Simulation summary

- HfZrN2 in P3m1, no. 156: PET-MAD-S 1.6 (machine-learned potential) bulk modulus 225 GPa
- HfSi2 in Fm-3m, no. 225: r2SCAN meta-GGA volumetric mass density 6.430 g cm⁻³, mean nearest-neighbor separation 2.700 Å, lattice parameter along the a axis 6.235 Å, shortest Hf–X distance (X any atom) 2.700 Å [experimental value: HfSi2 (C49, Cmcm): density 8030 kg/m³, or 8.03 g/cm³]
- melonite (NiTe2), +2% biaxial strain in the (0001) plane: PBE+D3(BJ) lowest q = 0 optical phonon frequency ν_opt (minus sign if imaginary) 73.07 1/cm
- TaW4Ge3Si7 in Cm, no. 8: r²SCAN+SOC (remark: doubtful: it includes the strain energy of another functional's geometry) enthalpy of formation -0.2 eV/atom
- KLaC2O6 in Cm: DFT (PBE) theoretical VBM–CBM gap 4.1 eV
- Ba3B2As4 in P212121: DFT (PBEsol) volumetric mass density 4.484 g cm⁻³, mean nearest-neighbor separation 2.299 Å, lattice parameter along the a axis 4.766 Å, unit cell dimension b 13.50 Å, cell length c 16.89 Å, avg. 1NN shell distance (As site) 1.866 Å
- cubic perovskite BaZrO3: GLLB-SC (remark: doubtful) harmonic mean of the directional hole effective masses 1.496 m0
- AgSe3 in P4/mmm, no. 123: DFT (PBE) near-Fermi-level density of states (DOS, window half-width ≈ 0.2 eV) 0.435 states/eV per atom, mean Fermi speed 10.75 10⁵ m/s